Calculated properties

monoclinic Ti<sub>4</sub>Si<sub>3</sub>Ge (space group P2/m, no. 10), pressurized to 15 GPa
functional: PBEsol
lattice parameter a: 4.019 Å
b lattice parameter: 3.539 Å
c-axis lattice parameter: 7.430 Å
crystallographic density D<sub>x</sub>: 5.474 g/cm³
average distance from each atom to its closest neighbor: 2.555 Å
shortest Si–neighbor distance in the first coordination shell: 2.537 Å

tetragonal Hf<sub>2</sub>SrBaO<sub>6</sub> (space group P4/mmm, no. 123), uniaxial [001] strain of -2.4%
functional: PBEsol
lattice parameter a: 4.144 Å
c-axis lattice parameter: 8.051 Å
crystallographic density D<sub>x</sub>: 8.143 g/cm³
average distance from each atom to its closest neighbor: 2.207 Å
shortest Hf–neighbor distance in the first coordination shell: 1.990 Å
longest Hf–X distance (X = first-shell neighbor): 2.072 Å